Within r²SCAN, rhombohedral BiNaO₆Sc₂ (#146) (at 4 GPa) (remark: without LO-TO splitting) is found to have a highest phonon wavenumber at q = 0 (without LO–TO splitting) of 675 1/cm.
Within PBEsol, Sc3Hf2ZrIr6 (C2/m) is found to have a mean atomic volume of 16.7 Å^3/atom.
GdCuOSe (P4/nmm) was studied in HSEsol, where its maximum spin magnetic moment on a single atom equals 6.924 μB.
Within GFN1-xTB (tight binding), BeCu2Br2Cl2 (Fmm2) is found to have a CBM effective mass of 0.34 mₑ.
Within Stillinger-Weber (force field), rhombohedral ordered Cd₀.₂Zn₀.₈S (#160) is found to have a mean atomic volume of 20.7 Å^3/atom.
monoclinic AlGaIn₃N₈Sc₃ (#10) was studied in r²SCAN, where its CBM effective mass equals 0.27 mₑ.
rhombohedral Cl₆Na₂PbSn (#146) was studied in AM05, where its theoretical min. direct gap equals 3.048 eV.
cubic LaMg₄Y (#216) was studied in MS-PBEl, where its mean atomic volume equals 27.5 Å^3/atom.
tetragonal LiAlTe₂ (lithium aluminum telluride) (#140) was studied in SG4, where its theoretical min. direct gap equals 1.027 eV.
tetragonal potassium azide (#140) (-2% uniaxial strain along [100]) was studied in DD-r²SCANH, where its theoretical electronic band gap equals 7.68 eV.
Within MN12-SX, tetragonal BaBe₂N₂ (#140) is found to have a theoretical electronic band gap of 2.16 eV.
Within r²SCAN, orthorhombic Cu₂In₄PS₄Sb (#21) is found to have a mean atomic volume of 24.1 Å^3/atom.
orthorhombic AsNNbTa (#25) was studied in PBEsol, where its enthalpy of formation equals -0.67 eV atom⁻¹.
Within PET-MAD-S 1.6 (machine-learned potential), B27 titanium monosilicide (+1.6% biaxial strain in the (100) plane) is found to have a mean atomic volume of 15.1 Å^3/atom.
monoclinic GaIn₂S₆Sc (#6) was studied in PBEsol (remark: doubtful), where its unit-cell parameter c equals 10.38 Å.
Within PBEsol, tetragonal CaLuZn (#107) (remark: without LO-TO splitting) is found to have a highest phonon wavenumber at q = 0 (without LO–TO splitting) of 162 1/cm.